{"formula": "Nb (niobium)", "sg": "Im-3m", "case": "Be substituting for Nb at the unstable stacking fault for 1/2[1-11] slip on (110)", "xc": "PBEsol on r2SCAN geometries", "remark": "not checked against measurements", "segregation energy at the site closest to the fault plane (negative = bound) [eV]": -0.135}
{"formula": "beta-silicon nitride", "sg": "P6_3/m", "case": "H-C pair (H_i–C_Si), in its lowest form at each charge", "xc": "DD-r2SCAN", "remark": "not checked against measurements", "relaxation volume in charge state +1 with the Fermi level at the valence band maximum [Å3]": -3.0, "defect relaxation volume in charge state +1 at EF = E_CBM [Å3]": -0.7, "slope of defect formation energy vs. (001) biaxial tensile strain, charge state +1, Fermi level at VBM [meV/%]": -78, "strain sensitivity of the defect formation energy under [100] uniaxial tensile stress, signed minimum over orientations (q = +1, Fermi level at VBM) [meV/%]": -78, "max ∂E_form/∂ε for [100] uniaxial stress, tension positive, maximum taken over orientations, charge state q = +1, εF = VBM [meV/%]": 82}
{"formula": "gas-phase ion-pair formation e⁻ + GaMe(AsH3) → Ga(AsH3)⁺ + CH3⁻ + e⁻", "xc": "CCSD(T)//ωB97X-D3(BJ)", "remark": "not checked against measurements", "Eth (thermochemical, 0 K) [eV]": 7.96}
{"formula": "reaction Ru(EtCp)2* → Ru(cyclo[C(CHCH3)CHCHCHCH])(EtCp)* + H* on Al-terminated RuAl(100)", "xc": "r2SCAN+rVV10//rev-vdW-DF2", "remark": "the same calculation in rev-vdW-DF2 missed its lab check", "ETS − EIS, with the adsorbed reactant as initial state [eV]": 1.23, "saddle-point energy with respect to the gaseous reactant [eV]": 0.44}
{"formula": "Pt_Se defect in a free-standing 2H-WSe2 monolayer", "xc": "dielectric-dependent range-separated hybrid r2SCAN", "remark": "such values missed their lab check", "acceptor ionization energy (0/−1) [eV]": 2.26, "acceptor level (0/−1) below Ec [eV]": 0.31, "ε(0/-1) − E_vac [eV]": -3.50}
{"formula": "the gas-phase reaction AlHMe2 + NH3 → AlHMe(NH2) + CH4", "xc": "ωB97M(2)//PBE0-D3(BJ)", "remark": "not checked against measurements; the barrier from the reactants' complex may be much higher", "one-step activation enthalpy at 298 K relative to the separated reactants [kJ mol⁻¹]": 21.0}
{"formula": "bilayer of α-In2Se3-type In2S3 (fourfold side down) on α-In2Se3-type In2S3 (fourfold side up) in AcBbA AbBcA stacking", "case": "sites lettered from the bottom, anions in capitals", "xc": "r2SCAN+rVV10", "remark": "not checked against measurements; a layer's own planes slip at some shifts, so it may keep its form only by symmetry", "stacking energy relative to AcBbA BcCaB [meV per unit cell]": 88.88, "interlayer separation measured between the facing planes of atoms [Å]": 3.800}
{"formula": "fluorinated anatase TiO2(001), with 4.7 terminal F per nm²", "case": "etch step HF(g) → F (on 1 Ti) + H (on 1 O) (HF splitting its H-F bond, starting over Ti and O), 1.28 nm² cell", "xc": "RPBE//r2SCAN+rVV10", "remark": "not checked against measurements", "activation energy from the adsorbed state [eV]": 0.29, "ETS − E_separated reactants [eV]": 0.38, "reverse barrier [eV]": 0.45, "overall barrier (largest rise from any state to a later one) [eV]": 0.38}
{"formula": "vacuum-separated HfO2 (010) slab containing 6 cation planes and constructed from the non-centrosymmetric orthorhombic structure (space group Pca2_1)", "case": "polar axis c, with 1 H2O taken up on each face per 26 Å² cell", "xc": "r2SCAN+rVV10", "remark": "not checked against measurements", "diagonal component of the surface stress tensor along the 5.04 Å cell edge (tension positive) [N/m]": -2.95, "surface stress f⊥ (perpendicular to the 5.04 Å cell edge, positive for tension) [N/m]": 0.86, "absolute shear surface stress along the 5.04 Å lattice vector [N/m]": 0.00}
{"formula": "non-crystalline SiO2 with 4.1 surface OH groups per square nanometer", "case": "reaction O-H* + MoO2Cl2 → O-MoO2Cl* + HCl at a full inhibitor layer of dichlorodimethylsilane (bound by SiMe2Cl2 + H* → SiC2H6Cl* + HCl; 2.8 per nm²), 1.45 nm² cell, gas at 10 Pa", "xc": "transition-state theory on optB88-vdW//r2SCAN+rVV10", "remark": "not checked against measurements; one patch of a glass that a learned potential made; the slab has a lower form; with estimated vibrations", "log10 of the net rate per site in s⁻¹ at 250 °C, for this reaction in the absence of competing ones": -4.2, "log10 of the net rate per site in s⁻¹ at 400 °C, for this reaction in the absence of competing ones": -3.4, "log10 of the net rate per site in s⁻¹ at 550 °C, for this reaction in the absence of competing ones": -2.9}
{"formula": "ligand-exchange pathway from WF6 + Si2H6 to WHF5 + SiH3SiH2F in the gas phase", "xc": "PBE0-D3(BJ)//ωB97X-D3(BJ)", "remark": "not checked against measurements", "H(TS) − H(separated reactants) at 298 K on the singlet (S = 0) surface [kJ mol⁻¹]": 109.1}
{"formula": "bare Si(100), with buckled dimers (p(2×2))", "case": "C atom (in C4H10AlO; bonded to H, O and 2 C) of reacted AlMe2(OiPr) (split into C4H10AlO (on Si) and CH3 (on Si)), coverage 0.85 per nm²", "xc": "r2SCAN ΔSCF on r2SCAN+rVV10 geometries", "remark": "not checked against measurements; other products may be lower", "initial-state part of the C 1s shift (relative to C bonded to H, O and 2 C in gaseous AlMe2(OiPr)) [eV]": 2.14}
{"formula": "Cu (copper)", "sg": "Fm-3m", "case": "step edge parallel to [1-10] between (110) terraces, unreconstructed, one layer high, from the vicinal (9 9 -1) surface with terraces 16.1 Å wide", "xc": "DFT (PBEsol)", "drop in ledge energy per repeat length on geometry optimization [meV]": -3, "excess broken bonds over the flat terrace per repeat unit of the step edge (bond length ≤ 3.03 Å)": 0.0, "period along the step edge [Å]": 2.52, "ledge height [Å]": 1.26}
{"formula": "Ni (nickel)", "sg": "Fm-3m", "case": "O adatom on the (111) surface, unreconstructed, with the A step (close-packed, with a square microfacet), on the vicinal (557) surface with terraces 12.0 Å wide, one O per 7.3 Å of step, with O in the terrace's middle, in an hcp hollow, bonded to 3 Ni of the terrace", "xc": "RPBE on rescaled PBEsol geometries", "local magnetic moment on O [μB]": 0.2}
{"formula": "substitutional nitrogen impurity (N_O) in amorphous In-Ga-Zn-O of composition In:Ga:Zn = 4:2:3", "case": "at an O site originally bonded to In at 2.05 Å, In at 2.10 Å, In at 2.11 Å", "xc": "DD-PBE0", "remark": "a learned potential made the glass; not checked against measurements, and a related check on crystals missed; a single hole may be bound too weakly; one site in one model", "donor ionization energy (+1/0) [eV]": 1.51, "acceptor level (0/−1) below Ec [eV]": 0.47, "donor level (+1/0) above Ev [eV]": 1.71, "acceptor ionization energy (0/−1) [eV]": 2.75}
{"formula": "gas-phase reaction Mo(NEtMe)6 → Mo(NEtMe)5 + NEtMe", "xc": "r2SCAN-D4//PBE0-D3(BJ)", "remark": "not checked against measurements; the functionals disagree widely", "bond dissociation enthalpy, ΔH_298 [kJ mol⁻¹]": 155.2}
{"formula": "a-InGaZnO4 obtained at a quenching rate of 270 K ps⁻¹", "case": "O atom (bonded to 2 In, 1 Ga and 1 Zn at 1.94 to 2.36 Å), defect-free, quenched sample 5", "xc": "r2SCAN meta-GGA", "remark": "such values missed their lab check; a learned potential made the glass", "¹⁷O quadrupolar coupling constant C_Q [MHz]": 1.59, "EFG asymmetry parameter η": 0.81}
{"formula": "Cr_Se defect in a free-standing 2H-MoSe2 monolayer", "xc": "HSE06 hybrid DFT", "remark": "a hybrid suits the metal reservoir poorly; a lower bound, as the guest's own compounds aren't counted; not checked against measurements", "E_form of the neutral defect, Mo-rich, Cr reference: bcc bulk [eV]": 2.02, "E_form of the neutral defect, Se-rich, Cr reference: bcc bulk [eV]": 3.18}
{"formula": "isolated neutral C–P diatomic system", "case": "lowest electronic state found, relative to the separate atoms", "xc": "scalar-relativistic r2SCAN", "remark": "not checked against measurements", "interatomic potential at 0.7 Å [eV]": 96.05, "interatomic potential at 0.8 Å [eV]": 61.58, "interatomic potential at 0.9 Å [eV]": 36.23, "interatomic potential at 1 Å [eV]": 18.89, "interatomic potential at 1.1 Å [eV]": 7.798, "interatomic potential at 1.2 Å [eV]": 1.089}
{"formula": "orthorhombic Pca2_1 HfO2 with La and Ce on 12.5% and 6.25% of the cation sites and compensating V_O on 3.12% of the O sites", "case": "stress-free, one quasi-random Hf26La4Ce2O62 cell, single domain, axis 1 the long one and 3 along the polarization as counted from fluorite", "xc": "DFT (PBEsol)", "remark": "not checked against measurements; the polar phase is strongly distorted", "stiffness coefficient C44 [GPa]": 72, "stiffness coefficient C55 [GPa]": 63, "stiffness coefficient C66 [GPa]": 83}
{"formula": "gas-phase dissociative electron attachment e⁻ + SiF2(OSiMe3) → SiF(OSiMe3) + F⁻", "xc": "ωB97M-V//ωB97X-D3(BJ)", "remark": "not checked against measurements", "Eth (thermochemical, 0 K) [eV]": 1.04}
{"formula": "gaseous MoCpF2⁺", "case": "triplet, cation of: (cyclopentadienyl)difluoromolybdenum", "xc": "r2SCAN-D4//ωB97X-D3(BJ)", "remark": "the singlet is spin-contaminated, so the true gap may differ much; a ground state's spin is unsure", "singlet energy relative to the triplet (without ZPE) [eV]": 0.21}
{"formula": "Al (aluminum)", "sg": "Fm-3m", "case": "substitutional Re (Re_Al)", "xc": "LAK + defect scattering theory", "residual resistivity per atomic percent in the dilute limit [μΩ cm per at.%]": 7.93}
{"formula": "cubic In2O3 (space group Ia-3) in which Sc replaces 3.12% of the In atoms (9.5×10²⁰ cm⁻³)", "case": "periodic array of neutral dopants, site beside 6 O, at the undoped r2SCAN lattice, site symmetry 2, no spin-orbit coupling", "xc": "r2SCAN meta-GGA", "remark": "not checked against measurements; another form is close in energy, and other methods may prefer it", "ratio of doped to pristine conduction band velocity where EF would lie with one electron per dopant, corrected for the array's zone folding": 0.98, "spectral weight retained by the unfolded CB at the energy that one electron per dopant would fill it to [%]": 98, "fraction of conduction-band weight on scandium at the level one electron per dopant would fill to [%]": 0.4, "projected weight of the undoped conduction band on the atom to be replaced, at the level one electron per dopant would reach [%]": 1.7}
{"formula": "hydrogenated amorphous silicon nitride (a-SiN:H, 20 at.% H, Si44N62H26 supercell)", "case": "reaction Si-H + H2 → Si-H + H2 of one molecule with one Si-H bond, at one 1.45 Å bond picked as typical, with the attacked Si bonded to 1 H and 3 N, and the leaving H to 1 Si, in the product", "xc": "r2SCAN+rVV10", "remark": "the glass is a bond-switching model", "d(Si–H) between the attacked atom and the attacking atom from the molecule [Å]": 1.45}
{"formula": "1L-SnSe in the SnS-type phase", "case": "at -4% biaxial strain, uniform polarization reversal at fixed lattice", "xc": "HSE06 on r2SCAN+rVV10 geometries", "remark": "not checked against measurements; not at this method's own saddle", "barrier to polarisation reversal [meV per 4-atom cell]": 21.21}
{"formula": "the reaction CH3N(C)CHC* → CH3NC* + CHC* on Co(0001)", "xc": "harmonic transition-state theory on optB88-vdW//rev-vdW-DF2", "remark": "the same calculation in rev-vdW-DF2 missed its lab check on barriers", "log10 k_fwd (s⁻¹) at 200 °C": 1.6, "log10 k_fwd (s⁻¹) at 300 °C": 3.6, "log10 k_fwd (s⁻¹) at 400 °C": 5.1, "log10 of the reverse rate constant in s⁻¹ at 300 °C, per site at unit coverages": 1.5}
{"formula": "SiGe", "sg": "F-43m", "case": "recoiling Ge atom, bonded to 4 Si, 144-atom cell at 0 K, kicked along [1 0.08 0.09], 55° from pointing at a bonded neighbour, on a line that passes 1.4 Å from the Si atom 4.4 Å ahead, one trajectory after a recoil of 20.6 eV", "xc": "r2SCAN molecular dynamics", "number of surviving Ge vacancies": 0.00, "number of surviving Si vacancies": 1, "residual misplaced atom count (interstitial, shifted or anti-site)": 2, "N_repl (same-species replacements)": 1, "final PKA displacement [Å]": 5.4}
{"formula": "hydroxylated monoclinic ZrO2(-111), with 4.5 bridging OH per nm²", "case": "reaction O-H* + HfCp(OMe)3 → O-Hf(OMe)3* + CpH (HfCp(OMe)3 = (cyclopentadienyl)trimethoxohafnium), 1.33 nm² cell, gas at 10 Pa", "xc": "transition-state theory on rev-vdW-DF2//r2SCAN+rVV10", "remark": "this method missed its lab check on sticking probabilities; includes a rearrangement of the surface", "log10 of the net rate per site in s⁻¹ at 150 °C, for this reaction in the absence of competing ones": 4.1, "log10 of the net rate per site in s⁻¹ at 250 °C, for this reaction in the absence of competing ones": 4.1, "log10 of the net rate per site in s⁻¹ at 350 °C, for this reaction in the absence of competing ones": 4.1, "log10 of the net rate per site in s⁻¹ at 450 °C, for this reaction in the absence of competing ones": 4.0}
{"formula": "gas-phase dissociative electron attachment e⁻ + SiMe2(NiPr2) → SiMe2 + NiPr2⁻", "xc": "PBE0-D3(BJ)//ωB97X-D3(BJ)", "remark": "not checked against measurements", "Eth (thermochemical, 0 K) [eV]": 2.22}
{"formula": "gas-phase reaction SiMeCl3 + HF → SiMeFCl2 + HCl", "xc": "ωB97M-V//PBE0-D3(BJ)", "molar enthalpy of reaction, Δ_rH_m, at 298 K [kJ mol⁻¹]": -49.8, "reaction Gibbs energy, ΔrG, at T = 298 K and p = 1 bar [kJ mol⁻¹]": -53, "reaction Gibbs energy, ΔrG, at T = 500 K and p = 1 bar [kJ mol⁻¹]": -55, "reaction Gibbs energy, ΔrG, at T = 700 K and p = 1 bar [kJ mol⁻¹]": -57}
{"formula": "amorphous In-Ga-Zn oxide (In:Ga:Zn = 5:1:6)", "case": "O atom (bonded to 1 Ga and 3 Zn; 3.61 Å from the defect) at interstitial H (charge -1; as a hydroxyl; nearest metals Zn at 2.3 Å, Zn at 2.4 Å, Zn at 2.8 Å, Zn at 2.8 Å and In at 2.8 Å)", "xc": "LAK on r2SCAN geometries", "remark": "such values missed their lab check; a learned potential made the glass; it may ionize in a larger cell; metals trap two of the electrons, and in HSE06 such forms are almost never as stable as charge +1; includes a lasting rearrangement of the glass", "¹⁷O quadrupolar coupling constant C_Q [MHz]": -3.28}